Calculated properties

magnesium zinc titanium oxide (MgZnTi2O6) (R3, no. 146)
functional: HSE06 (on a learned potential's structures, which DFT didn't relax again where its forces were small, with any size correction from that potential's own relaxations, and in HSE06's lattice)
HSE06-calculated migration energy Em for 3D diffusion of H_i: 0.681 eV

Hf-Os-Cu compound Hf3OsCu2 (P-3m1, no. 164)
functional: r2SCAN
density: 13.98 g/cc
decomposition energy (negative if stable): 15 meV atom⁻¹
atomisation energy per atom: 6.19 eV per atom
total density of states (TDOS) at EF: 0.65 per eV per atom

potassium tin selenide (K2Sn2Se5) (C2/c, no. 15)
functional: HSE06
calculated bandgap: 1.64 eV

Ag2Al2TeSe3 (C2)
functional: DD-RSH-CAM with spin-orbit coupling
calculated bandgap: 2.61 eV